Calculated properties

gaseous LiH⁺, doublet, in loosely held pieces, cation of: lithium hydride | ωB97X-D3(BJ) | R_Li–H 2.290 Å